Within rVV10, Te₂AsPSe in C2/m, No. 12 (remark: doubtful: the cell and its end members may not have kept one structure) is found to have a mixing energy relative to Te₂As₂Se and Te₂P₂Se in the R3̄m structure of 5.954 meV per atom.